DFT results

| formula | space group | case | functional | longitudinal modulus M passed to AMSET [GPa] |
|---|---|---|---|---|
| olivine-type Mg2GeSe4 | - | - | strained cells' stresses (r²SCAN) | 83 |
| tetragonal K2UO4 | I4/mmm | - | strained cells' stresses (r²SCAN) | 108 |
| orthorhombic LiGaTeS | I212121 | - | strained cells' stresses (r²SCAN) | 63 |
| orthorhombic CaCd2O3 | Immm | - | strained cells' stresses (r²SCAN) | 219 |
| BeCdSi2As4 | I-4 | - | strained cells' stresses (r²SCAN) | 136 |
| orthorhombic MgZn2Se3 | Cmc21 | temperature: 900, bands: hse06, carriers: electrons, doping: 19 | strained cells' stresses (r²SCAN+rVV10) | 93 |
| trigonal InGeTe3 | P-31m | - | strained cells' stresses (r²SCAN+rVV10) | 47 |
| monoclinic KCaBiCl6 | P21 | temperature: 900, bands: hse06, carriers: electrons, doping: 19 | strained cells' stresses (r²SCAN) | 26 |
| AgCuCdSiTe4 | I-4 | temperature: 600, carriers: electrons, doping: 19 | DFT-r2SCAN | 74 |
| chalcopyrite AgGaSe2 | I-42d | - | strained cells' stresses (r²SCAN+rVV10) | 80 |
| monoclinic K2WO4 | C2/m | - | strained cells' stresses (r²SCAN+U) | 46 |
| trigonal Mg4CdSe5 | P3m1 | - | strained cells' stresses (r²SCAN) | 72 |
| orthorhombic NbI2Cl2 | Immm | - | strained cells' stresses (r²SCAN+rVV10) | 35 |
| rhombohedral LaPaS4 | R-3m | - | strained cells' stresses (r²SCAN) | 125 |
| Ag2GaAlS4 | I-4 | - | strained cells' stresses (r²SCAN) | 96 |
| tetragonal Cd3BeS4 | I-42m | - | strained cells' stresses (r²SCAN+rVV10) | 103 |
| wurtzite-stannite Li2CdGeS4 | - | temperature: 300, bands: hse06, carriers: holes, doping: 19 | strained cells' stresses (r²SCAN) | 66 |
| orthorhombic HgCdS2 | Pna21 | - | strained cells' stresses (r²SCAN) | 80 |
| Hg(OH)F | P212121 | - | strained cells' stresses (r²SCAN+rVV10) | 65 |
| monoclinic Zn2Sn2Sb3P | C2 | temperature: 900, bands: hse06, carriers: electrons, doping: 19 | strained cells' stresses (r²SCAN+rVV10) | 96 |
| HfSnO3 | R-3 | - | strained cells' stresses (r²SCAN+rVV10) | 75 |
| monoclinic RbZn(SO4)Cl | P21/c | - | strained cells' stresses (r²SCAN) | 35 |
| Rb2HgSnTe4 | I-42m | temperature: 600, bands: hse06, carriers: electrons, doping: 19 | strained cells' stresses (r²SCAN) | 30 |
| orthorhombic Y2TeSe2 | Immm | - | strained cells' stresses (r²SCAN) | 74 |
| monoclinic Rb2GeS3 | C2/m | temperature: 600, bands: hse06, carriers: holes, doping: 19 | strained cells' stresses (r²SCAN) | 25 |
| monoclinic Na5InS4 | P21/m | - | strained cells' stresses (r²SCAN+rVV10) | 46 |
| orthorhombic K2ZrSe3 | Cmc21 | - | strained cells' stresses (r²SCAN) | 36 |
| monoclinic FeSbTe | P21/c | - | strained cells' stresses (r²SCAN+rVV10) | 224 |
| rhombohedral AlSiS | R-3m | - | strained cells' stresses (r²SCAN+rVV10) | 79 |
| rhombohedral InSiTe3 | R-3 | temperature: 600, bands: hse06, carriers: electrons, doping: 19 | strained cells' stresses (r²SCAN+rVV10) | 47 |
| tetragonal Zn2GeSiAs4 | I-4 | - | strained cells' stresses (r²SCAN) | 135 |
| trigonal Ca9Sn3O2 | P-3m1 | - | strained cells' stresses (r²SCAN) | 106 |